{"formula": "In4Ga2ScAlO12", "sg": "P1", "xc": "MACE-MPA-0 (machine-learned potential)", "Hill shear modulus [GPa]": 26.96, "isotropic Young's modulus in the Voigt–Reuss–Hill (VRH) scheme [GPa]": 71.89, "highest Γ-point phonon frequency of the simulation cell [cm^-1]": 697.4, "ΔE_mix vs. P1 In2GaAlO6 and P1 In2GaScO6 [meV atom⁻¹]": 5.502, "isotropic Poisson ratio (VRH)": 0.333, "longitudinal wave velocity of the polycrystalline aggregate [km/s]": 4.361}
{"formula": "Cs2AuCdO (010)", "sg": "P21/m", "case": "slab thickness = 4.9 Å", "xc": "r2SCAN+D3(BJ)", "surface formation energy [J/m²]": 0.3}